Calculated properties

| Formula | Symmetry | Theory | Mean atomic volume [Å3/atom] |
|---|---|---|---|
| Li₂InGaO₄ | I-4, #82 | PET-OMat-S+D3(BJ) (machine-learned potential) | 11.9 |
| BaSrIn2Al2 | P4mm | GGA-PBEsol | 29.1 |